## Mg₂PtIn(20-23) (P6₃/mmc)
DFT (r2SCAN) results
electron work function: 3.72 eV